First-principles data

crystal	space group	theory	result
YbB4O7	Pmn21	DFT (r2SCAN)	oxygen 2p occupation number per atom 3.9; normalized first moment of the occupied O 2p projected density of states about the VBM -7.93 eV
V2Cr2C3	C2/m, #12	DFT (r2SCAN)	vanadium 3d occupation number per atom 3.8; vanadium 3d band centre (filled states only, Fermi level at zero) -3.41 eV; chromium 3d occupation number per atom 5.0; chromium 3d band centre (filled states only, Fermi level at zero) -2.83 eV; carbon 2p occupation number per atom 3.3; carbon 2p band centre (filled states only, Fermi level at zero) -4.81 eV